DFT results

Calculations on an In atom (bonded to 6 O at 2.09 to 2.39 Å) in amorphous multicomponent oxide with In, Ga and Zn cations in a mole ratio of 2:1:1 (undefected host, quenched structure no. 8) with HSE06 on r²SCAN geometries (remark: such values missed their lab check, which had only other elements; a learned potential made the glass) yield a quadrupole coupling constant C_Q of ¹¹⁵In of -228 MHz.
With r2SCAN, we obtain for an In atom (bonded to 6 O; to 5 O without the defect; 2.70 Å from the defect) at interstitial H (charge +1; as a hydroxyl; nearest metals In at 2.6 Å, In at 2.6 Å, In at 2.6 Å, In at 2.7 Å and Zn at 2.8 Å) in amorphous In-Zn oxide (In:Zn = 2:1) (remark: such values missed their lab check, which had only other elements; a learned potential made the glass; includes a lasting rearrangement of the glass) a quadrupole coupling constant C_Q of ¹¹⁵In of 261 MHz and a quadrupolar asymmetry of 0.41.
With LAK on r²SCAN geometries, we obtain for an In atom (bonded to 5 O and 1 H; to 6 O without the defect; 2.07 Å from the defect) at an O vacancy holding one H (charge +1; as H on metal; the missing O was bonded to 1 In and 2 Ga; nearest metals Ga at 1.6 Å, In at 2.3 Å, Ga at 2.7 Å, Ga at 2.9 Å and Ga at 3.2 Å) in amorphous In-Ga oxide (In:Ga = 1:5) (remark: such values missed their lab check, which had only other elements; a learned potential made the glass; includes a lasting rearrangement of the glass) a quadrupole coupling constant C_Q of ¹¹⁵In of 82 MHz.
With HSE06 on r²SCAN geometries, we obtain for an In atom (bonded to 6 O at 2.05 to 2.51 Å) in amorphous In-Ga-Zn oxide (In:Ga:Zn = 5:1:3) (defect-free, quenched sample 5) (remark: such values missed their lab check, which had only other elements; a learned potential made the glass) a quadrupole coupling constant C_Q of ¹¹⁵In of 261 MHz.
Calculations on an In atom (bonded to 5 O; 3.71 Å from the defect) at interstitial H (charge -1; as H on metal; nearest metals In at 1.8 Å, In at 2.1 Å, In at 2.8 Å, In at 2.9 Å and In at 3.5 Å) in amorphous oxide of In and Ga in the atomic ratio 3:1 with HSE06 on r²SCAN geometries (remark: such values missed their lab check, which had only other elements; a learned potential made the glass; usually not the lowest form at this charge) yield a quadrupole coupling constant C_Q of ¹¹⁵In of -120 MHz.
Calculations on an In atom (bonded to 6 O; 3.51 Å from the defect) at an O vacancy (charge +2; the missing O was bonded to 2 In and 1 Ga; nearest metals Ga at 2.1 Å, In at 2.2 Å, In at 2.3 Å, In at 3.1 Å and Zn at 3.4 Å) in amorphous multicomponent oxide with In, Ga and Zn cations in a mole ratio of 3:1:1 with LAK on r²SCAN geometries (remark: such values missed their lab check, which had only other elements; a learned potential made the glass) yield a quadrupole coupling constant C_Q of ¹¹⁵In of -290 MHz.
With HSE06 on r²SCAN geometries, we obtain for an In atom (bonded to 7 O at 2.10 to 2.62 Å) in amorphous multicomponent oxide with In, Ga and Zn cations in a mole ratio of 4:1:1 (undefected host, quenched structure no. 6) (remark: such values missed their lab check, which had only other elements; a learned potential made the glass) a quadrupole coupling constant C_Q of ¹¹⁵In of 191 MHz.
Calculations on an In atom (bonded to 6 O at 2.13 to 2.23 Å) in amorphous multicomponent oxide with In, Ga and Zn cations in a mole ratio of 10:1:1 (undefected host, quenched structure no. 6) with r2SCAN (remark: such values missed their lab check, which had only other elements; a learned potential made the glass; the sign means little, as η is near 1) yield a quadrupole coupling constant C_Q of ¹¹⁵In of 91 MHz and a quadrupolar asymmetry of 0.98.
Calculations on an In atom (bonded to 5 O; 3.16 Å from the defect) at interstitial H (charge +1; as a hydroxyl; nearest metals Zn at 2.5 Å, Zn at 2.5 Å, Ga at 2.5 Å, In at 2.7 Å and In at 3.2 Å) in amorphous In-Ga-Zn oxide (In:Ga:Zn = 2:1:2) with HSE06 on r²SCAN geometries (remark: such values missed their lab check, which had only other elements; a learned potential made the glass) yield a quadrupole coupling constant C_Q of ¹¹⁵In of -274 MHz.
With HSE06 on r²SCAN geometries, we obtain for an In atom (bonded to 6 O; 3.53 Å from the defect) (the lower in coupling of 2 such) at an O vacancy with one H 2.7 Å away (charge -1; as H on metal; the missing O was bonded to 1 In, 1 Ga and 1 Zn; the metals nearest to the vacant site are In at 1.3 Å, Ga at 1.6 Å, Zn at 2.7 Å, In at 3.1 Å and Ga at 3.4 Å) in amorphous InGaZnO₄ quenched at 270 K/ps (remark: such values missed their lab check, which had only other elements; a learned potential made the glass; metals trap two of the electrons, and in HSE06 such forms are almost never as stable as charge +1) a quadrupole coupling constant C_Q of ¹¹⁵In of -238 MHz.
Calculations on an In atom (bonded to 6 O; 3.44 Å from the defect) at an O vacancy holding one H (charge +1; as H on metal; the missing O was bonded to 2 In and 2 Ga; nearest metals Ga at 1.9 Å, In at 2.3 Å, Ga at 2.5 Å, In at 2.8 Å and Ga at 3.6 Å) in amorphous In-Ga-Zn oxide (In:Ga:Zn = 2:3:1) with LAK on r²SCAN geometries (remark: such values missed their lab check, which had only other elements; a learned potential made the glass) yield a quadrupole coupling constant C_Q of ¹¹⁵In of -242 MHz.
With r2SCAN, we obtain for an In atom (bonded to 6 O at 2.12 to 2.41 Å) in amorphous In₂O₃ (a-In₂O₃) (undefected host, quenched structure no. 6) (remark: such values missed their lab check, which had only other elements; a learned potential made the glass) a quadrupole coupling constant C_Q of ¹¹⁵In of 136 MHz and a quadrupolar asymmetry of 0.85.
With r2SCAN, we obtain for an In atom (bonded to 5 O; 3.90 Å from the defect) at interstitial H (charge +1; as a hydroxyl; nearest metals In at 2.5 Å, In at 2.6 Å, In at 2.7 Å, In at 2.8 Å and In at 3.2 Å) in amorphous oxide of In and Zn in the atomic ratio 5:1 (remark: such values missed their lab check, which had only other elements; a learned potential made the glass) a quadrupole coupling constant C_Q of ¹¹⁵In of -175 MHz and a quadrupolar asymmetry of 0.17.
With r2SCAN, we obtain for an In atom (bonded to 6 O; 3.13 Å from the defect) at interstitial H (charge -1; as a hydroxyl; nearest metals Zn at 2.4 Å, Zn at 2.6 Å, Ga at 2.7 Å, In at 2.7 Å and In at 3.0 Å) in amorphous multicomponent oxide with In, Ga and Zn cations in a mole ratio of 3:2:1 (remark: such values missed their lab check, which had only other elements; a learned potential made the glass; metals trap two of the electrons, and in HSE06 such forms are almost never as stable as charge +1; includes a lasting rearrangement of the glass) a quadrupole coupling constant C_Q of ¹¹⁵In of 212 MHz and a quadrupolar asymmetry of 0.34.
Calculations on an In atom (bonded to 6 O at 2.05 to 2.38 Å) in amorphous In-Ga-Zn oxide (In:Ga:Zn = 2:1:3) (defect-free, quenched sample 7) with HSE06 on r²SCAN geometries (remark: such values missed their lab check, which had only other elements; a learned potential made the glass; the sign means little, as η is near 1) yield a quadrupole coupling constant C_Q of ¹¹⁵In of -144 MHz.
Calculations on an In atom (bonded to 5 O; to 6 O without the defect; 2.18 Å from the defect) at an O vacancy with one H 3.5 Å away (charge -1; as H on metal; the missing O was bonded to 3 In and 1 Zn; the metals nearest to the vacant site are In at 1.9 Å, In at 2.2 Å, In at 2.2 Å, In at 2.4 Å and Zn at 2.9 Å) in amorphous In-Ga-Zn oxide (In:Ga:Zn = 4:2:3) with r2SCAN (remark: such values missed their lab check, which had only other elements; a learned potential made the glass; it may ionize in a larger cell; metals trap two of the electrons, and in HSE06 such forms are almost never as stable as charge +1) yield a quadrupole coupling constant C_Q of ¹¹⁵In of 193 MHz and a quadrupolar asymmetry of 0.60.
Calculations on an In atom (with a share of the trapped electrons; neighbours O at 2.10, 2.21, 2.24, 2.29 and 2.37 Å; nearest metal Ga at 3.10 Å; 2.06 Å from the defect) at an O vacancy (charge 0; the missing O was bonded to 2 In and 1 Ga; nearest metals In at 1.9 Å, In at 2.1 Å, Ga at 2.2 Å, In at 3.6 Å and In at 3.6 Å) in amorphous In-Ga oxide (In:Ga = 2:1) with LAK on r²SCAN geometries (remark: such values missed their lab check, which had only other elements; a learned potential made the glass; it may ionize in a larger cell; the sign means little, as η is near 1) yield a quadrupole coupling constant C_Q of ¹¹⁵In of -121 MHz and a quadrupolar asymmetry of 0.92.
With HSE06 on r²SCAN geometries, we obtain for an In atom (bonded to 5 O at 2.06 to 2.38 Å) in amorphous multicomponent oxide with In, Ga and Zn cations in a mole ratio of 5:1:6 (undefected host, quenched structure no. 7) (remark: such values missed their lab check, which had only other elements; a learned potential made the glass; the sign means little, as η is near 1) a quadrupole coupling constant C_Q of ¹¹⁵In of -289 MHz.
Calculations on an In atom (bonded to 5 O; 2.73 Å from the defect) at an O vacancy holding two H (charge +2; as one H on metal and a hydroxyl; the missing O was bonded to 2 In, 1 Ga and 1 Zn; nearest metals Zn at 2.0 Å, In at 2.2 Å, In at 2.3 Å, Ga at 2.5 Å and In at 3.4 Å) in amorphous In-Ga-Zn oxide (In:Ga:Zn = 1:2:1) with HSE06 on r²SCAN geometries (remark: such values missed their lab check, which had only other elements; a learned potential made the glass) yield a quadrupole coupling constant C_Q of ¹¹⁵In of 99 MHz.
With HSE06 on r²SCAN geometries, we obtain for an In atom (bonded to 5 O; 3.90 Å from the defect) at an O vacancy holding one H (charge +1; as H on metal; the missing O was bonded to 3 In and 2 Zn; nearest metals Zn at 1.9 Å, In at 2.1 Å, In at 2.5 Å, In at 2.7 Å and Zn at 2.7 Å) in amorphous oxide of In and Zn in the atomic ratio 1:2 (remark: such values missed their lab check, which had only other elements; a learned potential made the glass) a quadrupole coupling constant C_Q of ¹¹⁵In of 155 MHz.
With HSE06 on r²SCAN geometries, we obtain for an In atom (bonded to 4 O at 2.04 to 2.08 Å) in amorphous In-Zn oxide (In:Zn = 1:3) (defect-free, quenched sample 7) (remark: such values missed their lab check, which had only other elements; a learned potential made the glass) a quadrupole coupling constant C_Q of ¹¹⁵In of -195 MHz.
With LAK on r²SCAN geometries, we obtain for an In atom (with a share of the trapped electrons; neighbours O at 2.18, 2.20, 2.27 and 2.33 Å; nearest metal Ga at 2.60 Å; 2.45 Å from the defect) at interstitial H (charge -1; as a hydroxyl; nearest metals In at 2.4 Å, Ga at 2.6 Å, In at 2.8 Å, Ga at 3.1 Å and Ga at 3.3 Å) in amorphous In-Ga oxide (In:Ga = 1:1) (remark: such values missed their lab check, which had only other elements; a learned potential made the glass; metals trap two of the electrons, and in HSE06 such forms are almost never as stable as charge +1; the sign means little, as η is near 1) a quadrupole coupling constant C_Q of ¹¹⁵In of -336 MHz and a quadrupolar asymmetry of 0.85.
Calculations on an In atom (bonded to 6 O; 3.82 Å from the defect) at an O vacancy (charge 0; the missing O was bonded to 2 In and 2 Zn; nearest metals Zn at 1.7 Å, In at 1.8 Å, In at 2.1 Å, Zn at 2.3 Å and Zn at 3.0 Å) in amorphous oxide of In and Zn in the atomic ratio 1:1 with LAK on r²SCAN geometries (remark: such values missed their lab check, which had only other elements; a learned potential made the glass) yield a quadrupole coupling constant C_Q of ¹¹⁵In of 246 MHz.
With r2SCAN, we obtain for an In atom (bonded to 4 O and 1 H; to 5 O without the defect; 1.89 Å from the defect) at an O vacancy with one H 2.6 Å away (charge +1; as H on metal; the missing O was bonded to 1 In and 3 Zn; the metals nearest to the vacant site are Zn at 2.4 Å, Zn at 2.6 Å, Zn at 2.7 Å, In at 2.9 Å and Zn at 3.1 Å) in amorphous In-Zn oxide (In:Zn = 1:5) (remark: such values missed their lab check, which had only other elements; a learned potential made the glass; includes a lasting rearrangement of the glass) a quadrupole coupling constant C_Q of ¹¹⁵In of 199 MHz and a quadrupolar asymmetry of 0.52.
With r2SCAN, we obtain for an In atom (bonded to 6 O; to 5 O without the defect; 3.91 Å from the defect) at an O vacancy (charge +2; the missing O was bonded to 2 In and 1 Ga; nearest metals Ga at 2.2 Å, In at 2.5 Å, Ga at 2.5 Å, In at 2.9 Å and In at 3.5 Å) in amorphous In-Ga oxide (In:Ga = 1:2) (remark: such values missed their lab check, which had only other elements; a learned potential made the glass) a quadrupole coupling constant C_Q of ¹¹⁵In of -108 MHz and a quadrupolar asymmetry of 0.81.